| Compound | Symmetry | Case | Functional | Remark | Result |
|---|---|---|---|---|---|
| trigonal HfSeTe | P3m1 | - | DFT-LDA | - | density of states within about 0.2 eV of the Fermi level 0.232 states/eV per atom; mean Fermi velocity 4.297 10⁵ m/s |
| FeB-type hafnium monosilicide | - | (010)-oriented surface, 9.4 Å film | GGA-PBEsol | doubtful | density of states within about 0.2 eV of the Fermi level 0.337 states/eV per atom |
| tetragonal Ga2NaZn2 | I4/mmm | (100)-oriented surface, 7.9 Å film | DFT-LDA | - | density of states within about 0.2 eV of the Fermi level 0.490 states/eV per atom |
| L11 CuNi | - | (11-20)-oriented surface, 6.2 Å film | GGA-PBE | - | density of states within about 0.2 eV of the Fermi level 1.200 states/eV per atom |
| Ti2MoSi6 | C222 | (001) surface, 6.5 Å film | DFT-LDA | - | density of states within about 0.2 eV of the Fermi level 0.896 states/eV per atom |
| orthorhombic B2FeNi | Pmn21 | (010)-oriented surface, 10.1 Å film | DFT-LDA | doubtful | density of states within about 0.2 eV of the Fermi level 0.638 states/eV per atom |
| orthorhombic CrP2V | Imm2 | (010)-oriented surface, 6.3 Å film | GGA-PBE | doubtful | density of states within about 0.2 eV of the Fermi level 0.956 states/eV per atom |
| W6C5 | C2/m | (110) surface, 13.1 Å film | r²SCAN | - | density of states within about 0.2 eV of the Fermi level 0.358 states/eV per atom |
| CuSn4 | Ccce | (110) surface, 5.6 Å film | r²SCAN | - | density of states within about 0.2 eV of the Fermi level 0.389 states/eV per atom |
| monoclinic ordered Ta0.5Nb0.5C | C2/m | (100)-oriented surface, 15.9 Å film | GGA-PBE | - | density of states within about 0.2 eV of the Fermi level 0.397 states/eV per atom |
| monoclinic HfSe2Te2Zr | Pm | - | GGA-PBE | - | density of states within about 0.2 eV of the Fermi level 0.202 states/eV per atom |
| body-centered cubic molybdenum | - | (110)-oriented surface, 11.2 Å film | GGA-PBEsol | - | density of states within about 0.2 eV of the Fermi level 0.836 states/eV per atom |
| alpha-titanium monoxide | - | (100)-oriented surface, 14.1 Å film | r²SCAN | - | density of states within about 0.2 eV of the Fermi level 0.407 states/eV per atom |
| PtNiSi2 | Pmc21 | (010) surface, 17.6 Å film | GGA-PBEsol | - | density of states within about 0.2 eV of the Fermi level 0.438 states/eV per atom |
| tetragonal CO2V2 | I-4m2 | freestanding sheet, 1 layer | DFT-LDA | - | density of states within about 0.2 eV of the Fermi level 0.788 states/eV per atom; spin polarisation near the Fermi level 43.46 %; largest spin moment on one atom 0.426 μB |
| Ti4C3N | R-3m | - | GGA-PBE | - | density of states within about 0.2 eV of the Fermi level 0.203 states/eV per atom |
| cubic FeAl (iron monoaluminide) | Pm-3m | (110)-oriented surface, 10.1 Å film | PW91 | - | density of states within about 0.2 eV of the Fermi level 0.981 states/eV per atom; spin polarisation near the Fermi level -53.85 %; largest spin moment on one atom 1.835 μB |
| monoclinic HfS4V | P2/m | - | GGA-PBE | - | density of states within about 0.2 eV of the Fermi level 0.441 states/eV per atom; spin polarisation near the Fermi level 88.99 %; largest spin moment on one atom 1.289 μB |
| trigonal BaGa4Sn | P3m1 | (11-20)-oriented surface, 4.8 Å film | r²SCAN | - | density of states within about 0.2 eV of the Fermi level 0.289 states/eV per atom |
| cubic Al (aluminum) | Fm-3m | (111)-oriented surface, 11.7 Å film | r²SCAN | - | density of states within about 0.2 eV of the Fermi level 0.465 states/eV per atom |
| orthorhombic CuNi2Sn | Ama2 | (100)-oriented surface, 6.5 Å film | GGA-PBE | - | density of states within about 0.2 eV of the Fermi level 0.705 states/eV per atom |
| tetragonal BiPb | P4/mmm | (110)-oriented surface, 12.5 Å film | GGA-PBE | doubtful: the k-mesh, or the interpolation on it, may be too coarse | density of states within about 0.2 eV of the Fermi level 0.603 states/eV per atom |
| tetragonal Ru2Si2Y | I4/mmm | - | GGA-PBEsol | - | density of states within about 0.2 eV of the Fermi level 0.531 states/eV per atom |
| TaW | - | (100) thin film, about 10 Å thick, with Nb for the outermost Ta | GGA-PBEsol | - | density of states within about 0.2 eV of the Fermi level 1.300 states/eV per atom |